Calculated properties

| Compound | Case | Functional | Remark | Electron barrier (interface that the polarization points away from) [eV] | Electron barrier (interface that the polarization points toward) [eV] | Hole barrier (interface that the polarization points away from) [eV] | Hole barrier (interface that the polarization points toward) [eV] |
|---|---|---|---|---|---|---|---|
| ferroelectric o-phase (Pca21) Hf0.5Zr0.5O2 (001) layer between two grounded Mo (111) contacts | 8-cation-layer monodomain ordered-alloy film, abrupt interfaces, body-centered cubic molybdenum strained to match, cubic fluorite as the polarization reference | RPBE on r2SCAN+rVV10 geometries | the same calculation in HSE06 missed its lab check; the electrode is strained by up to 6.3%; an electrode reconstructed | 1.23 | 1.97 | 2.94 | 2.21 |